Compound & Space group & Functional & Result & measured \\
\hline
aluminium oxide & C2/c & r2SCAN & shear modulus 123 GPa; Young's modulus 311 GPa & Al2O3 (corundum, R-3c): Young's modulus = 400 GPa; Al2O3 (α (corundum), R-3c): shear modulus = 152 GPa (ceramic, 99.5% alumina, 3.87 g/cm3) \\
Zn9B2N8 & P213 & r2SCAN & binding energy of a hydrogen-like donor 8.7 meV; orbital radius of a hydrogen-like donor 43.3 Å; static permittivity that screens a point charge 19.2 & - \\
Bi$_{4}$S$_{2}$Se & R$\bar{3}$m & r2SCAN+rVV10 & calculated band gap 0.00 eV & - \\
AlGe$_{2}$Ir$_{2}$PdTe$_{3}$ & P2$_{1}$/c & r2SCAN+rVV10 & formation energy -0.42 eV per atom & - \\